Simulation summary

crystal; functional; remark; 0 K thermochemical threshold energy [eV]
dissociative electron ionisation of an isolated IrO₂Br₂ molecule giving neutral IrOBr₂, O⁺ and 2 outgoing electrons; PBE0-D3(BJ)//ωB97X-D3(BJ); not checked against measurements; 17.03